Q: What does rev-vdW-DF2 give for the surface reaction CH2CH(O)CHC(ads) + O(ads) → CHCH(O)CHC(ads) + OH(ads) on Ir(111) (remark: a much lower path may exist)?
A: The C-H distance in the transition state (breaking bond) is 1.32 Å, the H-O distance in the transition state (forming bond) is 1.26 Å, the magnitude of the transition state's imaginary frequency (rigid slab) is 1286 cm-1, the net Bader charge on the adsorbate in the transition state is -1.27 e and the zero-point correction to the forward barrier is -0.16 eV.

Task: estimate the LDA on r2SCAN+rVV10 geometries result for an La_Hf + V_O complex at the (010)-plane 180° domain wall in Pca2₁ orthorhombic HfO2 (tetragonal mode flipped at the wall with zero polar-layer shift (local Pbca stacking), total defect charge +1, sites (0, 0, 0) and (-0.25, -0.25, -0.25) of the nonpolar prototype cell, 3-fold O site, areal pair density 1/(53 Å²)) (remark: not checked against measurements; the defect changes its form as the wall passes; a layer can be half reversed, so the wall's places are only nominal; uncorrected for its images' field, which can attract the wall).
Answer: binding energy to the wall (positive if they attract) -0.019 eV

Q: What does ωB97M-V without VV10//ωB97X-D3(BJ) give for gaseous W(C6H6) (name: (benzene)tungsten) (remark: not checked against measurements; a ground state's spin is unsure)?
A: The mean static electronic polarizability is 21.4 Å³.

Task: estimate the transition-state theory on optB88-vdW//r2SCAN+rVV10 result for tricarbonyl(trimethylenemethane)ruthenium adsorbed on a full inhibitor layer of pivalic acid (bound by tBuCOOH → C5H9O2* + ½ H2; 3.9 per nm²) on bare TiN(100) slab (at a gas pressure of 10 Pa, in a 1.78 nm² simulation cell) (remark: not checked against measurements; its electronic state is in doubt; the reference layer relaxed to a lower form; with estimated vibrations).
Answer: log10 of the equilibrium fractional coverage by the intact molecule, ignoring reactions (250 °C) -9.7

Q: What does transition-state theory on rev-vdW-DF2//r2SCAN+rVV10 give for the reaction [C5H7O2]* + MoF6 → F* + [C5H7O2]MoF5* at a full inhibitor layer of acetylacetone (enol) (bound by Hacac → C5H7O2* + ½ H2; 2.7 per nm²) on clean W(110) surface (at a gas pressure of 10 Pa, in a 1.48 nm² simulation cell) (remark: not checked against measurements; each molecule is taken to wait as the bound ion; from a constrained structure, not a true saddle; its electronic state is in doubt; the adsorbed precursor is ionized, so this holds only at about one per cell; with estimated vibrations)?
A: The log10 of the rate constant of the reaction from the adsorbed state in s⁻¹ (400 °C) is 2.5.

Task: estimate the r2SCAN+rVV10 result for the reaction Ru(acac)2(CO)2 → Ru(acac)2(CO)* + CO (Ru(acac)2(CO)2 = bis(acetylacetonato)dicarbonylruthenium) on (0001) surface of β-Si3N4 with 6.0 OH and 6.0 NH groups per square nanometre (1.50 nm² surface unit cell) (remark: the slab has a lower form).
Answer: length of the new Ru-O bond in the product 2.13 Å

Q: What does PBEsol ΔSCF on r2SCAN+rVV10 geometries give for a W atom (in C5O5W; bonded to 5 C, and to 3 Co of the surface) of reacted W(CO)6 (split into C5O5W (on Co) and CO (on Co)) on bare Co(0001) (coverage 1.19 per nm²) (remark: its lab check passed, but had no case like this; its calibration, in a metal, may not carry over; other products may be lower; less sure for a transition metal in a compound)?
A: The core-level W 4f7/2 binding energy (from the Fermi level, calibrated to one measured line) is 30.95 eV.

Q: What does optB86b-vdW give for a bilayer of WSSe (S-W-Se from the bottom) on WSe2 midway between AbA BaB and AbA CbC stacking (bottom-up stacking notation, uppercase anions, strained into a commensurate 1×1 cell) (remark: not checked against measurements; sensitive to the choice of valence shells)?
A: The energy relative to AbA BaB stacking is 22.19 meV per unit cell and the interlayer spacing between the facing atomic planes is 3.255 Å.